gaseous AsMe2(NCO), name: (isocyanato)dimethylarsine / binary-encounter-Bethe (BEB) theory on G0W0 levels//ωB97X-D3(BJ) (remark: this method missed its lab check) / peak total electron-impact ionization cross section: 14.8 Å²
gaseous GaMe(PH3), name: methyl(phosphine)gallium / binary-encounter-Bethe (BEB) theory on Hartree-Fock orbitals with an ωB97M-V threshold (remark: this method missed its lab check) / peak total electron-impact ionization cross section: 11.7 Å²
gaseous GeH3(SiMe3), name: (trimethylsilyl)germane / binary-encounter-Bethe (BEB) theory on G0W0 levels//ωB97X-D3(BJ) (remark: this method missed its lab check) / peak total electron-impact ionization cross section: 18.2 Å²
gaseous TeI2, name: tellurium diiodide / binary-encounter-Bethe (BEB) theory on G0W0 levels//ωB97X-D3(BJ) (remark: this method missed its lab check) / peak total electron-impact ionization cross section: 17.0 Å²
gaseous SnMe2(NH2), name: amidodimethyltin / binary-encounter-Bethe (BEB) theory on Hartree-Fock orbitals with an ωB97M-V threshold (remark: this method missed its lab check) / peak total electron-impact ionization cross section: 12.8 Å²
gaseous MgI2, name: magnesium diiodide / binary-encounter-Bethe (BEB) theory on Hartree-Fock orbitals with an ωB97M-V threshold (remark: this method missed its lab check) / peak total electron-impact ionization cross section: 13.7 Å²
gaseous CrO(OH), name: hydroxooxochromium / binary-encounter-Bethe (BEB) theory on G0W0 levels//ωB97X-D3(BJ) (remark: not checked against measurements) / peak total electron-impact ionization cross section: 7.50 Å² / electron energy at the peak of the ionization cross section: 96 eV
gaseous GeH(OMe)3, name: trimethoxygermane / binary-encounter-Bethe (BEB) theory on Hartree-Fock orbitals with an ωB97M-V threshold (remark: this method missed its lab check) / peak total electron-impact ionization cross section: 15.5 Å²
gaseous NH2, name: amino radical / binary-encounter-Bethe (BEB) theory on G0W0 levels//ωB97X-D3(BJ) (remark: this method missed its lab check) / peak total electron-impact ionization cross section: 2.68 Å²
gaseous Si(O)H, name: hydridooxosilicon / binary-encounter-Bethe (BEB) theory on G0W0 levels//ωB97X-D3(BJ) (remark: this method missed its lab check) / peak total electron-impact ionization cross section: 5.34 Å²
gaseous SiF(NCO), name: fluoro(isocyanato)silicon / binary-encounter-Bethe (BEB) theory on Hartree-Fock orbitals with an ωB97M-V threshold (remark: this method missed its lab check) / peak total electron-impact ionization cross section: 7.51 Å²
gaseous MoF2(NH2), name: amidodifluoromolybdenum / binary-encounter-Bethe (BEB) theory on G0W0 levels//ωB97X-D3(BJ) (remark: not checked against measurements) / peak total electron-impact ionization cross section: 10.3 Å² / electron energy at the peak of the ionization cross section: 91 eV
gaseous Si(nBu)Cl3, name: butyltrichlorosilane / binary-encounter-Bethe (BEB) theory on Hartree-Fock orbitals with an ωB97M-V threshold (remark: this method missed its lab check) / peak total electron-impact ionization cross section: 21.6 Å²
gaseous Ga(OEt)3, name: triethoxogallium / binary-encounter-Bethe (BEB) theory on G0W0 levels//ωB97X-D3(BJ) (remark: this method missed its lab check) / peak total electron-impact ionization cross section: 25.6 Å²
gaseous Mn(MeCp)(CO)3, name: tricarbonyl(methylcyclopentadienyl)manganese / binary-encounter-Bethe (BEB) theory on G0W0 levels//ωB97X-D3(BJ) (remark: not checked against measurements) / peak total electron-impact ionization cross section: 27.3 Å² / electron energy at the peak of the ionization cross section: 85 eV
gaseous CrO2Cl2, name: dichlorodioxochromium / binary-encounter-Bethe (BEB) theory on G0W0 levels//ωB97X-D3(BJ) (remark: not checked against measurements) / peak total electron-impact ionization cross section: 12.3 Å² / electron energy at the peak of the ionization cross section: 84 eV
gaseous Mo(CO)5(SMe2), name: pentacarbonyl(dimethyl sulfide)molybdenum / binary-encounter-Bethe (BEB) theory on Hartree-Fock orbitals with an ωB97M-V threshold (remark: not checked against measurements) / peak total electron-impact ionization cross section: 26.8 Å² / electron energy at the peak of the ionization cross section: 84 eV
gaseous GeH(NH2), name: amidohydridogermanium / binary-encounter-Bethe (BEB) theory on Hartree-Fock orbitals with an ωB97M-V threshold (remark: this method missed its lab check) / peak total electron-impact ionization cross section: 6.77 Å²
gaseous Pt(NH2)(acac), name: (acetylacetonato)(amido)platinum / binary-encounter-Bethe (BEB) theory on Hartree-Fock orbitals with an ωB97M-V threshold (remark: not checked against measurements) / peak total electron-impact ionization cross section: 22.3 Å² / electron energy at the peak of the ionization cross section: 82 eV
gaseous ZnMe2, name: dimethylzinc / binary-encounter-Bethe (BEB) theory on Hartree-Fock orbitals with an ωB97M-V threshold (remark: this method missed its lab check) / peak total electron-impact ionization cross section: 9.07 Å²
gaseous Zr(NH2)3, name: triamidozirconium / binary-encounter-Bethe (BEB) theory on G0W0 levels//ωB97X-D3(BJ) (remark: not checked against measurements) / peak total electron-impact ionization cross section: 14.9 Å² / electron energy at the peak of the ionization cross section: 70 eV
gaseous BPhCl2, name: dichloro(phenyl)borane / binary-encounter-Bethe (BEB) theory on G0W0 levels//ωB97X-D3(BJ) (remark: this method missed its lab check) / peak total electron-impact ionization cross section: 22.1 Å²
gaseous InEt, name: ethylindium / binary-encounter-Bethe (BEB) theory on Hartree-Fock orbitals with an ωB97M-V threshold (remark: this method missed its lab check) / peak total electron-impact ionization cross section: 10.6 Å²
gaseous TaCl2(NH2), name: amidodichlorotantalum / binary-encounter-Bethe (BEB) theory on G0W0 levels//ωB97X-D3(BJ) (remark: not checked against measurements; a ground state's spin is unsure; spin-contaminated) / peak total electron-impact ionization cross section: 15.3 Å² / electron energy at the peak of the ionization cross section: 67 eV